Calculated properties

interfacial diffusion of Cl at the Cu(111)/Ru(0001) coincidence interface (13:12 coincidence cell, rotation angle 16.1°, Ru strained by -2.7% and -2.7%) was studied in GGA-PBEsol (remark: the same calculation in r2SCAN missed its lab check; an idealized interface), where its migration energy of the Cl–vacancy pair on Cu sites along [-101] equals 1.53 eV, its migration energy of the Cl–vacancy pair on Cu sites along [1-21] equals 1.53 eV, its energy barrier for Cl interstitial or interstitialcy migration along [-101] equals 1.19 eV and its energy barrier for Cl interstitial or interstitialcy migration along [1-21] equals 1.19 eV.